Calculated properties

Formula & Symmetry & Functional & Remark & ΔH_mix relative to Bi₂SbAsSeTe₅ (Pm) and In₂SbAsSeTe₅ (Pm) [meV per atom] \\
\hline
As1 Bi1 In1 Sb1 Se1 Te5 & Pm & SevenNet-l3i5 (machine-learned potential) & doubtful: it includes the strain energy of another functional's geometry & -3.946 \\